Calculated properties

Q: What does r²SCAN on r²SCAN+rVV10 geometries give for one CO2 molecule in amorphous SiO2 of low density (at one cell's lowest site, centred 3 Å from the nearest atom of the undisturbed glass, closest contact C to O 3.01 Å) (remark: not checked against measurements; the glass is a bond-switching model)?
A: The gas insertion energy E_ins (w.r.t. the free gas, negative for binding) is -0.19 eV.